crystal	symmetry	system	functional	remark	result	experimental value
GaAlNAs	Pmm2	-	DFT (PBEsol)	-	density 4.803 g/cm³; mean distance to the nearest neighbour 2.092 Å; lattice constant a 3.484 Å; lattice constant b 3.632 Å; lattice constant c 5.071 Å; mean distance from the As site to its 4 nearest neighbours 2.382 Å	-
ZrTaTi2Si4	Pmmm	-	r2SCAN meta-GGA	-	density 6.357 g/cm³; mean distance to the nearest neighbour 2.618 Å; lattice constant a 3.655 Å; lattice constant b 4.513 Å; lattice constant c 7.605 Å; mean distance from the Zr site to its 12 nearest neighbours 2.856 Å	-
Al2Ru	Fm-3m	-	DFT (PBEsol)	-	density 5.242 g/cm³; mean distance to the nearest neighbour 2.517 Å; lattice constant a 5.813 Å; mean distance from the Ru site to its 8 nearest neighbours 2.517 Å	Al2Ru (Fddd): density = 6.206 g/cm³ (X-ray)
ScInO3	P6_3/mmc	-	r2SCAN meta-GGA	-	density 5.341 g/cm³; mean distance to the nearest neighbour 2.108 Å; lattice constant a 3.483 Å; lattice constant c 12.29 Å; mean distance from the In site to its 5 nearest neighbours 2.068 Å	-
magnetite (iron(II,III) oxide)	Fd-3m	ε_biax = -1.2% in the (001) plane	DFT (PBE)	not the ground state	density 5.021 g/cm³; mean distance to the nearest neighbour 1.965 Å; shortest distance from Fe to its first shell of neighbours 1.929 Å; longest distance from Fe to its first shell of neighbours 2.111 Å; strain normal to the (001) plane 1.579 %	unstrained Fe3O4 (Fd-3m): density = 5.18 g/cm³ (298 K)
CoCuO4	Amm2	-	rev-vdW-DF2	-	density 5.660 g/cm³; mean distance to the nearest neighbour 1.889 Å; lattice constant a 3.847 Å; lattice constant b 2.831 Å; lattice constant c 10.05 Å; mean distance from the Co site to its 6 nearest neighbours 1.903 Å	-
Pb3SnS4	P4/mmm	-	DFT (PBE)	-	density 6.775 g/cm³; mean distance to the nearest neighbour 2.962 Å; lattice constant a 4.217 Å; lattice constant c 11.97 Å; mean distance from the S site to its 6 nearest neighbours 2.986 Å	-
Pb3SnO	Pm-3m	-	DFT (PBEsol)	-	density 10.05 g/cm³; mean distance to the nearest neighbour 2.706 Å; lattice constant a 4.999 Å; mean distance from the Pb site to its 2 nearest neighbours 2.499 Å	-
CdO (cadmium oxide)	P4_2/mnm	-	PBE+D3(BJ)	-	density 6.142 g/cm³; mean distance to the nearest neighbour 2.178 Å; lattice constant a 6.136 Å; lattice constant c 3.688 Å; shortest distance from Cd to another atom 2.178 Å	CdO (cubic, Fm-3m): density = 8150 kg/m³ (298 K)
NbMn2Al	Fm-3m	ε_biax = +1% in the (001) plane	DFT (PBE)	-	density 6.998 g/cm³; mean distance to the nearest neighbour 2.607 Å; shortest distance from Nb to its first shell of neighbours 2.607 Å; longest distance from Nb to its first shell of neighbours 2.607 Å; strain normal to the (001) plane -0.919 %	-
GaBNSb	R3m	-	rVV10	-	density 5.666 g/cm³; mean distance to the nearest neighbour 1.871 Å; lattice constant a 3.531 Å; lattice constant c 17.61 Å; mean distance from the B site to its first shell of neighbours 1.541 Å	-
antifluorite magnesium germanide	Fm-3m	-	r2SCAN meta-GGA	-	density 3.137 g/cm³; mean distance to the nearest neighbour 2.752 Å; lattice constant a 6.355 Å; mean distance from the Ge site to its 8 nearest neighbours 2.752 Å	density = 3.09 g/cm³ (cubic), a = 6.38 Å (antifluorite, 298 K)